Calculated properties

- O at the coincidence interface of Cu(111) with W(110), one solute atom per 1.11 nm², matched at 10:8 surface cells, rotated by 5.3°, W strained by -0.3% and -2.3%: r²SCAN (remark: this method missed its lab check; an idealized interface, with no sites tried inside the W; the conductor would break within itself first) Rice-Wang embrittlement energy per solute atom, signed negative for embrittlers and positive for cohesion enhancers, solute ending up on the Cu fracture surface -0.40 eV, W_sep(segregated) − W_sep(clean), solute on the Cu free surface -0.06 J/m²
- gaseous Co(acac)I, acac: acetylacetonate: ωB97X-D3(BJ) electric dipole magnitude 6.37 D
- NbN (niobium nitride) in P-6m2, Ge dissolved, chemical-potential range limited by precipitation of the pure elements or by vacancies forming spontaneously, without other compounds as competing phases: PBEsol on r2SCAN geometries (remark: not checked against measurements) Nb-rich equilibrium activation enthalpy of interstitial diffusion, with its most stable site as the zero of energy 8.06 eV, N-rich equilibrium activation enthalpy of interstitial diffusion, with its most stable site as the zero of energy 10.09 eV
- rutile SnO2 in P4_2/mnm, Ca replacing Sn (Ca(Sn)), charge -1, spin 1/2, about Cs symmetry, nucleus: Sn with 6 O at 1.99 to 2.12 Å, 2.12 Å from the atom with the most spin: r2SCAN on HSE06 geometries (remark: the isotropic part lacks core polarization) isotropic ¹¹⁹Sn hyperfine coupling constant A_iso 148 MHz, axial component b of the tin-119 hyperfine tensor (A∥ = A_iso + 2b) 4.73 MHz
- C-type Y2O3, Hf–Si defect pair (Hf(Y)–Si(Y)), q = -2, sites: Y (6 O at 2.25–2.33 Å) and Y (6 O at 2.28 Å): r²SCAN (remark: such values missed their lab check) initial-state O 1s BE shift vs. pristine bulk (one atom, 3.3 Å from defect center) -0.21 eV, initial-state O 1s BE shift vs. pristine bulk (one atom, 3.4 Å from defect center) -1.26 eV, initial-state O 1s BE shift vs. pristine bulk (one atom, 4.4 Å from defect center) -0.38 eV, initial-state O 1s BE shift vs. pristine bulk (one atom, 4.5 Å from defect center) -0.22 eV, initial-state O 1s BE shift vs. pristine bulk (one atom, 4.8 Å from defect center) -0.65 eV, initial-state O 1s BE shift vs. pristine bulk (one atom, 5.1 Å from defect center) -0.68 eV
- bare m-ZrO2(001) surface, ordered monolayer of the phosphonic acid C4H11O3P (R-PO(OH)2 → RPO3H* + H*, R = butyl, H* on a surface anion): BEEF-vdW on rev-vdW-DF2 geometries (remark: this kind of calculation missed its lab check; at one density or more, protons moved, so the layer isn't quite the equation's product; at one density or more, includes a rearrangement of the surface) most favorable packing density by energy per molecule (2.48 or 3.73) 2.48 molecules/nm²
- bare Ta(110), C atom (in C2H5Al; bonded to 2 H and Al, and to 2 Ta of the surface) of reacted AlMe2Cl (split into C2H5Al (on Ta), H (on Ta) and Cl (on Ta)), coverage 0.81 per nm²: r2SCAN ΔSCF on r2SCAN+rVV10 geometries (remark: not checked against measurements; other products may be lower) ΔBE(C 1s) vs. C bonded to 3 H and Al in AlMe2Cl(g) (adsorbate-free surface work function added) -1.87 eV, initial-state part of the C 1s shift (relative to C bonded to 3 H and Al in gaseous AlMe2Cl, after adding the adsorbate-free surface's work function) 1.91 eV, final-state (screening) part of the C 1s shift (relative to C bonded to 3 H and Al in gaseous AlMe2Cl, after adding the adsorbate-free surface's work function) -3.78 eV
- amorphous SiO2 with 1.4 free OH per nm², etch step (*O)Si(OH)3 + H2O(g) + H2O(g) → *OH + H2O(g) + Si(OH)4(g) (H2O breaking the last Si-O back bond, with a second H2O as the proton's relay; once the site has reacted with 2 H2O), at the Si that starts bonded to O at 1.62, O at 1.62, O at 1.63 and O at 1.64 Å, whose 1.64 Å bond breaks, 1.45 nm² cell: HSE06-D3(BJ)//r2SCAN+rVV10 with a ωB97M-V cluster correction (remark: r2SCAN+rVV10 missed its lab check on barriers; a higher saddle may lie on the way; one patch of a glass that a learned potential made; one site of one small amorphous model; the surface is metastable, as it has a lower form) activation energy from the adsorbed state 1.24 eV, TS energy relative to isolated reactants 0.08 eV, backward activation energy Ea,b (adsorbed products as reference) 0.82 eV, effective barrier (largest energy rise from an earlier to a later state along the pathway, including desorption) 2.09 eV
- Co in P6_3/mmc, F interstitial defect (F(i)), ferromagnetic, another low-energy site, F coordinated by 4 Co, 1.49 Å from the nearest ideal Co lattice site: RPBE ħω_min of the three F normal modes (frozen host) 52 meV, F vibrational energy ħω (middle of three modes, frozen host lattice) 52 meV, highest F vibrational frequency ħω in the rigid-lattice approximation 56 meV
- bilayer of GaSe-type GaInTe2 (Te-Ga-In-Te from the bottom) on GaSe-type GaInTe2 (Te-In-Ga-Te from the bottom) in AbbA BaaB stacking, stacking listed bottom to top, anions in uppercase: r2SCAN+rVV10 (remark: not checked against measurements) E_VBM − E_vac (top-side vacuum, k at 0.12 of Γ→K) -5.286 eV, fraction of the VBM probability density in layer 1 from the bottom 50 %, fraction of the VBM probability density in layer 2 from the bottom 50 %, E_CBM(M) − E_vac (top side) -4.189 eV, contribution of layer 1 from the bottom to the conduction band minimum 50 %, contribution of layer 2 from the bottom to the conduction band minimum 50 %
- a-Ga-Zn-O (cation ratio Ga:Zn = 1:2), O atom (bonded to 1 Ga and 3 Zn; 3.27 Å from the defect) at interstitial H (charge -1; as H on metal; nearest metals Zn at 1.6 Å, Zn at 1.7 Å, Ga at 2.5 Å, Zn at 2.9 Å and Zn at 2.9 Å): HSE06 on r2SCAN geometries (remark: such values missed their lab check; a learned potential made the glass; usually not the lowest form at this charge; includes a lasting rearrangement of the glass; the sign means little, as η is near 1) C_Q(¹⁷O) 2.14 MHz
- wurtzite-type Zn0.67Mg0.33O(0001) capacitor with Al-terminated NiAl(001) electrodes at zero bias, 8 cation layers, ordered alloy with the minority cation in zigzag chains, CsCl-structure NiAl electrodes strained to the film's in-plane lattice, single domain: PBEsol on r2SCAN+rVV10 geometries (remark: the same calculation in HSE06 missed its lab check; an interface reacted; sensitive to the k-mesh; carriers spilled into the film in r2SCAN+rVV10, so barriers and fields reflect a pinned band edge, not the interface) electron Schottky barrier height with polarization pointing away from the interface -0.61 eV, electron Schottky barrier height with polarization pointing toward the interface -0.31 eV, depth of the valence-band maximum below the electrode Fermi level (P away from the interface) 2.22 eV, EF − EV at the interface that the polarisation points towards 1.93 eV